Task: estimate the r2SCAN, harmonic result for Sc2Nb2AlC3 [P63/mmc] (element: Al).
Answer: square root of the one-axis MSD of aluminum atoms at 298 K calculated with the r²SCAN functional 0.138 Å

Q: What does r2SCAN, harmonic give for CaCu2Al [No. 194] (element: Al)?
A: The square root of the one-axis MSD of aluminum atoms at 298 K calculated with the r²SCAN functional is 0.099 Å.